Computed values

LiAg2Si [#225] (same cell size and shape as LiCu2Si) was studied in r2SCAN, where its lowest optical phonon at the zone centre (negative if imaginary) equals 186.0 cm⁻¹, its electron-phonon coupling constant λ equals 0.184 and its electrons' mean free path at 300 K equals 32.13 nm.
Within LDA, AuBiOSe [#129] (same cell size and shape as AgBiOSe) is found to have a lowest optical phonon at the zone centre (negative if imaginary) of -78.72 cm⁻¹.
Within r2SCAN+D3(BJ), InGa3Te2S2 [P3m1] is found to have a lowest optical phonon at the zone centre (negative if imaginary) of 19.82 cm⁻¹.
Within r2SCAN, chalcopyrite lithium indium diselenide is found to have a lowest optical phonon at the zone centre (negative if imaginary) of 65.16 cm⁻¹, a mean electronic relative permittivity of 5.335, a long-wavelength refractive index (mean over directions) of 2.310 and a birefringence (extraordinary less ordinary index) of 0.076. When LiInSe2 (Pna21) is measured, the refractive index is 2.2988 (single crystal, at 2000 nm, greatest principal value, as-grown crystal, n_Z).
Ba2ZnNAs [#11] was studied in PBEsol, where its lowest optical phonon at the zone centre (negative if imaginary) equals 53.22 cm⁻¹.
Rh10SnPb [C2/m] (-2% uniaxial strain along [100]) was studied in PET-OMat-S (machine-learned potential), where its lowest optical phonon at the zone centre (negative if imaginary) equals 66.56 cm⁻¹.
Within PBEsol, Ca2SrCl6 [#189] is found to have a lowest optical phonon at the zone centre (negative if imaginary) of -69.32 cm⁻¹, a mean electronic relative permittivity of 3.527, a long-wavelength refractive index (mean over directions) of 1.878 and a birefringence (extraordinary less ordinary index) of -0.013.
Cu8SF6 [R-3] was studied in PET-MAD-S 1.6 (machine-learned potential), where its lowest optical phonon at the zone centre (negative if imaginary) equals 56.05 cm⁻¹.
Si5C [#187] (under uniaxial strain of -2% in the [1-100] direction) was studied in PET-OMAD-S (machine-learned potential), where its lowest optical phonon at the zone centre (negative if imaginary) equals 62.14 cm⁻¹.
Li4AgAu3Se4 [#12] was studied in r2SCAN (remark: doubtful: it relaxed to a cell whose proportions differ from the given one's by over 8%), where its lowest optical phonon at the zone centre (negative if imaginary) equals -25.71 cm⁻¹, its mean electronic relative permittivity equals 5.896 and its long-wavelength refractive index (mean over directions) equals 2.428.
Within PBEsol, ScGa2AlN4 [Amm2] is found to have a lowest optical phonon at the zone centre (negative if imaginary) of 126.9 cm⁻¹, a mean electronic relative permittivity of 6.034 and a long-wavelength refractive index (mean over directions) of 2.457.
VPtAl2 [#123] was studied in PET-MAD-S 1.6 (machine-learned potential), where its lowest optical phonon at the zone centre (negative if imaginary) equals 108.3 cm⁻¹.
BeZnSe2 [#166] was studied in HISS, where its lowest optical phonon at the zone centre (negative if imaginary) equals -161.7 cm⁻¹.
ordered InP0.25Sb0.75 [#160] (-3% equibiaxial strain in (0001)) was studied in PBEsol, where its lowest optical phonon at the zone centre (negative if imaginary) equals 26.57 cm⁻¹.
Within PBEsol, ordered Mg0.5Zn0.5S [#160] is found to have a lowest optical phonon at the zone centre (negative if imaginary) of 73.85 cm⁻¹, a mean lattice thermal conductivity at 300 K of 15.24 W/(m K), a lattice thermal conductivity across the c axis at 300 K of 16.46 W/(m K), a lattice thermal conductivity along the c axis at 300 K of 12.81 W/(m K) and a mean lattice thermal conductivity at 300 K with a single isotope of each element of 15.86 W/(m K).
Within HSE06, Cu2InBTe2Se2 [#1] is found to have a lowest optical phonon at the zone centre (negative if imaginary) of 55.89 cm⁻¹.